When Y2RuO4F (I4/m, tetragonal) is calculated with r²SCAN, the volume is 13 Å³ per atom.
We ran r²SCAN on the (10-1) face of V6SiC3 (P21/m, monoclinic) and found that its work function is 4.3 eV.
When NbGe3 (niobium germanide) (Cmcm, orthorhombic) is calculated with r²SCAN, the calculated band gap is 0.0 eV.
When ThC (P63/mmc) is calculated with r²SCAN, the formation energy is -0.3 eV per atom. Experiment gives ThC (cubic, Fm-3m) a formation enthalpy of -126.4 kJ/mol (298 K).